Simulation summary

## Ga3In8Ni9Rb2 [R-3m]
r2SCAN+rVV10 results
shear modulus: 32 GPa
Young's modulus: 76 GPa

## GeSi5C6 [P31m]
HSE results
calculated least direct gap: 3.20 eV

## Sn7TiO16 [C2]
r2SCAN+rVV10 results
bulk modulus: 207 GPa

## Y7Ca3Ge6 [P312]
r²SCAN results
largest atomic moment: 0.04 μB
magnetisation: 0.02 T
size of the spin polarisation at Fermi level: 45 %